Calculated properties

Q: What does r²SCAN on PBEsol geometries give for chemical (antisite) disorder in titanium disilicide (Fddd) (chemical long-range order 0.89 on a scale from 0 for random to 1 for ordered)?
A: The rough share of the projected density of states at the Fermi level (on Ti) is 81 % and the rough share of the projected density of states at the Fermi level (on Si) is 19 %.